First-principles data

Task: estimate the MACE-MPA-0 (machine-learned potential) result for the (11-20) facet of rhombohedral TaSiC$_2$ (R3m) (6.4 Å film).
Answer: surface energy γ 1.69 J/m²